Computed values

r2SCAN+rVV10 run on Ba2YO3 (P-3m1) finished: net magnetic moment μ = 0.00 μB/atom
DFT (r2SCAN) run on orthorhombic TbCrSi (Pnma) finished: B_0 = 83 GPa
DFT (r2SCAN) run on orthorhombic copper metavanadate (Pbcn) finished: modulus of elasticity in shear = 29 GPa, Young's modulus = 74 GPa
DFT (r2SCAN) run on orthorhombic Y7Ga16Sb (Amm2), (100) face finished: specific surface energy = 1.08 J m⁻²
hybrid DFT (HSE06) run on Cs3Ba(PO4)Te (Pmc21) finished: theoretical minimum direct energy gap = 3.29 eV, D_calc = 4.61 g/cm3, signed distance to the hull of all other phases (positive above) = 52 meV atom⁻¹
HISS run on orthorhombic InAlO3 (Pna21) finished: band gap calculated with HISS = 5.06 eV, theoretical E_g^dir − E_g (HISS) = 0.01 eV
DFT (r2SCAN) run on monoclinic CsSbSe2 (C2/c) finished: D_calc = 4.11 g/cm3, signed distance to the hull of all other phases (positive above) = 15 meV atom⁻¹, cohesive energy = 2.90 eV/atom; vs expt.: CsSbSe2 (P21/c): density 4.92 g/cm³ (direct density measurement)
DFT (r2SCAN) run on monoclinic Ba3GaN3 (C2/m) finished: net magnetic moment μ = 0.00 μB/atom